Computed values

B3LYP-D4/C-PCM with no outer waters run on [CdBr(H2O)5]+ in aqueous media, distorted octahedral structure, 2S + 1 = 1 finished: d(O–H) of the most positively charged hydrogen = 0.971 Å, zero-point vibrational energy (ZPVE) = 314.4 kJ mol⁻¹, coordination number of Cd = 6
RPBE//r2SCAN+rVV10 run on surface-fluorinated monoclinic ZrO2(-111) (F coverage: 18.0 atoms/nm²), reaction Zr(Me2amd)2* + F* + H(Me2amd)(g) → Zr(Me2amd)3* + HF(g) (Me2amd = N,N'-dimethylacetamidinate) at a top Zr atom (originally bonded to 6 F; already out on the surface, 6.4 Å from its lattice site), on a reconstructed surface, cell area 1.33 nm² (remark: not checked against measurements; includes a rearrangement of the surface; the surface has many rebuilt forms, and lower ones may exist; the surface is metastable, as it has a lower form) finished: ΔE_rxn for the ligand-uptake step = 2.04 eV
PBE0-D3(BJ) on r2SCAN+rVV10 geometries run on glassy As2Se3, reaction As-As + HF → As-F + H-As of one molecule with one As-As bond, at one typical 2.46 Å bond, attacked As bonded to 2 Se and 1 As, leaving As bonded to 2 Se and 1 As at 88° and 105° to the bond (remark: the same calculation in r2SCAN+rVV10 missed its lab check on reaction energies; a learned potential made the glass) finished: net reaction energy E_rxn (reference: molecule in vacuum and empty glass matrix, negative values favorable) = 0.61 eV
HSE06 at r2SCAN's lattice run on bixbyite Y2O3, complex formed by an aluminum substitutional on yttrium and a nitrogen substitutional on oxygen, charge +3, C1 symmetry, local vibrational mode: the 2nd highest of 6 (remark: its lab check passed, but had no case like this) finished: harmonic vibrational frequency = 759 cm⁻¹
hybrid DFT (HSE06) run on alpha-Al2O3, complex formed by a chlorine substitutional on oxygen and a fluorine substitutional on oxygen, charge -1, spin 1/2, about C1 symmetry, nucleus: Al with 1 F at 1.80 Å, 2 O at 1.87 to 1.94 Å and 1 Cl at 2.43 Å, part of the defect and with the most spin (remark: this charge is never the stable one) finished: ²⁷Al quadrupolar coupling constant = -8.02 MHz, asymmetry parameter of the electric-field-gradient (EFG) tensor = 0.67, local spin population from Voronoi analysis = 0.256 electrons, s-orbital spin population in the atom's PAW sphere = 0.003 electrons, p-projected spin magnetization within the atom's PAW sphere = 0.109 electrons, d contribution to the site's PAW-sphere spin magnetisation = 0.023 electrons
HISS run on Si• with Ge, O and Si back bonds near the interface of HfO2/SiO2 on Si0.75Ge0.25(001) coherently strained to Si, 0.6 Å into the Si0.75Ge0.25 from interface 1, the upper (001) face of Si0.75Ge0.25 against SiO2, total charge 0, reaction: Si• + H2O → Si-OH + H (remark: one path at one site in one model; the released atom ends up bonded, not free; an end point may not be fully relaxed; the path dips below its end; the products have a lower arrangement; not checked against measurements) finished: reverse barrier = 0.71 eV
PBEsol ΔSCF on r2SCAN+rVV10 geometries run on clean TiN(100), Cl atom (bonded to Ti of the surface) of the adsorbed product of the step BCl3 → BCl2* + Cl*, adsorbed at an areal density of 0.86/nm² (remark: not checked against measurements; the product may have lower forms) finished: ΔBE(Cl 2p3/2) vs. Cl bonded to B in BCl3(g) (adsorbate-free surface work function Φ added) = -5.97 eV
PBEsol ΔSCF on r2SCAN geometries run on C in Fd-3m, Be on C's site next to Si on C's site, charge 0, atom: C with 3 C at 1.52 to 1.54 Å and 1 Si at 1.80 Å, 1.8 Å from the defect (remark: such values missed their lab check; one k-point can split like atoms by about 0.3 eV) finished: C 1s core-level shift relative to the perfect crystal = -1.32 eV
optB88-vdW//rev-vdW-DF2 run on decomposition of surface-bound MoOF4 to surface-bound MoOF3 and F on Mo(110) with 14.3 coadsorbed Zn atoms per nm², slab cell with a surface area of 1.12 nm² (remark: the same calculation in rev-vdW-DF2 missed its lab check on clean surfaces' barriers; DFT didn't follow the whole path; it binds differently on the clean surface) finished: coverage-induced shift of the transition-state energy from its clean-surface value, both relative to the gas phase = 2.81 eV
rev-vdW-DF2 run on reaction Ru(CH2CHCHCH2)(PhEt)* → Ru(cyclo[C(CH2CH2)CHCHCHCHCH])(CH2CHCHCH2)* + H* on Ru(10-15) precovered with 5.9 NH per nm², 1.69 nm² cell, PhEt: ethylbenzene (remark: this method missed its lab check on clean surfaces' barriers; the barrier may be far too high, as the path may not begin at the reactant's lowest pose; the layer rearranges into a higher form than its reference, and a lower one may exist; the search may have missed a lower arrangement of the layer; it binds differently on the clean surface) finished: coverage-induced shift of the transition-state energy from its clean-surface value, both relative to the gas phase = 1.91 eV
HSE06 on r2SCAN geometries run on BP (F-43m) with Cd on 3.12% of the B sites (1.3×10²¹ cm⁻³), periodic array of neutral dopants, at the undoped r2SCAN lattice, no spin-orbit coupling (remark: not checked against measurements) finished: calculated undoped host band gap = 1.961 eV
ωB97M-V/SMD//B3LYP-D4 run on the aqueous cleavage of the In-P bond of In(OH)2(H2O)-PH2 (a cluster model of InP) by HF, 6 further explicit waters, etchant at 1 mol/L, a path on which the metal first binds the new group (remark: this method missed its lab check; the change with temperature is unreliable; the metal has fewer neighbors than in many solids, so may react far more easily than its film; the metal may hold too few waters; ωB97M-V's barriers on metals are below measured ones) finished: ΔG‡ at 80 °C (maximum rise in G from the reactants or any prior on- or off-path minimum) = 92.1 kJ mol⁻¹, common logarithm of the transition-state theory (TST) rate per bond per second in 1 molar etchant at 80 °C = -0.8
DFT (r2SCAN) run on amorphous In-Zn oxide (In:Zn = 1:1), In atom (bonded to 5 O; 2.59 Å from the defect) at interstitial H (charge +1; as a hydroxyl; nearest metals Zn at 2.3 Å, Zn at 2.3 Å, Zn at 2.6 Å, In at 2.6 Å and In at 2.8 Å) (remark: not checked against measurements; a learned potential made the glass; without the cell's charged background, about 0.2 eV higher per unit of positive charge; with the core hole its sign may differ) finished: ΔEB(In 1s, initial state) with respect to the pristine-film In average = 0.03 eV, initial-state contribution to the In 1s binding energy shift, referenced to the same atom with no defect present = -0.05 eV
DD-PBE0 on HSE06 geometries run on monoclinic HfO2 in P2_1/c, palladium substitutional on hafnium, charge -1, spin 1/2, about C1 symmetry, nucleus: O with 3 Hf at 2.14 to 2.29 Å and 1 Pd at 2.19 Å, 2.19 Å from the atom with the most spin finished: ¹⁷O Fermi contact term = -11.6 MHz, axial component of the ¹⁷O hyperfine tensor, (A∥ − A_iso)/2 = -2.52 MHz, ¹⁷O quadrupole coupling constant = -3.27 MHz, local spin population from Voronoi analysis = 0.011 electrons
r2SCAN with HSE06 band edges run on rhombohedral YOF, iridium substitutional on yttrium finished: lower end of the stable charge-state range = -2 e
hybrid DFT (HSE06) run on wurtzite ZnO in P63mc, Cu on Zn's site next to Si on Zn's site, charge +2, spin 1/2, about C1 symmetry, nucleus: O with 4 Zn at 1.96 to 1.98 Å, 4.88 Å from the atom with the most spin finished: ¹⁷O Fermi contact term = -1.31 MHz, axial component of the ¹⁷O hyperfine tensor, (A∥ − A_iso)/2 = -0.62 MHz, ¹⁷O quadrupole coupling constant = -0.25 MHz, asymmetry parameter of the electric-field-gradient (EFG) tensor = 0.31, local spin population from Voronoi analysis = 0.003 electrons, p-projected spin magnetization within the atom's PAW sphere = 0.003 electrons
HSE06 on r2SCAN geometries run on Ga-Zn-O in the amorphous phase (Ga:Zn at. ratio 1:2), O atom (bonded to 1 Ga and 3 Zn at 1.88 to 2.04 Å), quenched, defect-free, sample ID 6 (remark: such values missed their lab check; a learned potential made the glass) finished: ¹⁷O quadrupolar coupling constant C_Q = -2.99 MHz
HISS run on alpha-quartz SiO2 in P3_221, complex formed by a magnesium substitutional on silicon and a phosphorus substitutional on silicon, total spin moment of 1 μB in the 0 charge state and 0 μB in the -1 charge state (remark: the carrier changes its orbital on the way; such barriers missed their lab check, and real ones can be far lower) finished: activation barrier for capture of a hole at charge -1, Marcus model = 0.31 eV
DFT (r2SCAN) run on amorphous In-Ga-Zn oxide (In:Ga:Zn = 1:1:2), Zn atom (neighbours O at 1.90, 2.01 and 2.07 Å; H at 1.68 Å; nearest metal Zn at 2.63 Å; 1.68 Å from the defect) at interstitial H (charge -1; as H on metal; nearest metals Zn at 1.7 Å, Zn at 1.8 Å, Zn at 2.8 Å, Zn at 3.0 Å and In at 3.0 Å) (remark: not checked against measurements; a learned potential made the glass; usually not the lowest form at this charge; without the cell's charged background, about 0.2 eV higher per unit of positive charge; with the core hole its sign may differ) finished: ΔEB(Zn 1s, initial state) with respect to the pristine-film Zn average = -0.17 eV, initial-state contribution to the Zn 1s binding energy shift, referenced to the same atom with no defect present = -0.46 eV
LAK on r2SCAN geometries run on amorphous In-Ga-Zn oxide (In:Ga:Zn = 1:4:1), O atom (bonded to 3 Ga; 2.94 Å from the defect) at interstitial H (charge +1; as a hydroxyl; nearest metals Ga at 2.4 Å, Ga at 2.4 Å, Zn at 2.4 Å, Ga at 2.8 Å and Zn at 3.1 Å) (remark: such values missed their lab check; a learned potential made the glass) finished: ¹⁷O quadrupolar coupling constant C_Q = 4.41 MHz
hybrid DFT (HSE06) run on rutile SnO2, rhenium substitutional on tin, most stable geometry for each charge state (remark: the supercell may bias an open shell's anisotropy; not checked against measurements) finished: (+2/+1) charge transition level above the VBM at -1.5% hydrostatic volume change = 1.797 eV, (+2/+1) charge transition level above the VBM at +1.5% hydrostatic volume change = 1.779 eV, thermodynamic transition level ε(+2/+1) relative to the valence band maximum under -2% biaxial strain in the (001) plane = 1.850 eV, thermodynamic transition level ε(+2/+1) relative to the valence band maximum under +2% biaxial strain in the (001) plane = 1.760 eV, (+2/+1) charge transition level above the VBM at -1% strain under uniaxial stress along [100] = 1.793 eV, (+2/+1) charge transition level above the VBM at +1% strain under uniaxial stress along [100] = 1.783 eV
transition-state theory on RPBE-D3(0) on r2SCAN+rVV10 geometries run on one N guest atom on a free-standing graphene sheet with a one-ring, six-atom pore whose 6 pore-edge carbons each hold one H (remark: not checked against measurements; bonds of the sheet break open; rough, by a factor of ten or more; no tunnelling) finished: log10 of the jump frequency in s⁻¹ from the landing site over the through-membrane barrier at 25 °C = 2.2, log10 of the jump frequency in s⁻¹ from the landing site over the through-membrane barrier at 400 °C = 8.2
PBE0-D3(BJ)//ωB97X-D3(BJ) run on the gas-phase ion-pair formation e⁻ + Cu(nacnac)(CNMe) → Cu(nacnac)⁺ + CNMe⁻ (as loosely held pieces) + e⁻, CNMe: methyl isocyanide, nacnac: N,N'-dimethyl-2,4-pentanediiminato (remark: not checked against measurements) finished: Eth (thermochemical, 0 K) = 8.48 eV
LAK on r2SCAN geometries run on Zn2SnO4 (P4122) with Ce replacing 12.5% of the Zn atoms, i.e. 3.1×10²¹ Ce atoms per cm³, ordered array of neutral impurities, 4 nearest-neighbor O, pure host's r2SCAN lattice, spin-orbit coupling neglected (remark: not checked against measurements) finished: EF relative to the CB edge (undoped host, equal number of excess electrons, jellium countercharge) = 1.916 eV